Calculated properties

r²SCAN+rVV10 gives an orthorhombic BiTi8O7 (010)/hexagonal BaAgP (0001) stack a shortest nearest-neighbour distance across the interface of 2.64 Å and an interface dipole Δ of 2.43 eV.

r²SCAN+rVV10 with HSE06 band edges gives I-42m Cu2HgSiTe4(001) on Pm-3m BaSnO3(100) a valence band lineup (film measured from the substrate) of 1.72 eV and a conduction band lineup (film measured from the substrate) of -0.174 eV.

r²SCAN+rVV10 with HSE06 band edges predicts that a hexagonal hafnium (0001)/cubic barium sulfide (100) Schottky contact, fit 2 (remark: this method failed a lab check: a barrier's change between two metals on one substrate) has an electron injection barrier of 0.0141 eV and a hole injection barrier of 3.05 eV.

r²SCAN+rVV10 with HSE06 band edges gives CuPd(110) on Si-ended La2SiO5(010) (X1 oxyorthosilicate structure) an electron injection barrier of 2.58 eV.

HSE06 + SOC gives the Si0.09375Ge0.90625/Zn0.375Cd0.25Mg0.375S heterojunction on Ge(110) (remark: this method failed a lab check: barrier for electrons) a conduction band lineup (second layer measured from the first layer) of -0.0478 eV.

r²SCAN+rVV10 gives an orthorhombic cobalt monoboride (210)/fcc copper (100) stack an ideal work of separation of 3.44 J/m^2, a shortest nearest-neighbour distance across the interface of 2.01 Å and a contact potential difference (CPD) of 0.822 eV.

r²SCAN+rVV10 with HSE06 band edges gives the monoclinic alumina (100)/tetragonal bismuth oxybromide (001) interface a valence band lineup (film measured from the substrate) of 0.0137 eV and a conduction band lineup (film measured from the substrate) of 3.86 eV.

r²SCAN+rVV10 gives a tetragonal tin (110)/cubic titanium nitride (100) stack, fit 2 an ideal work of separation of 1.06 J/m^2, a shortest nearest-neighbour distance across the interface of 2.97 Å and a contact potential difference (CPD) of 1.69 eV.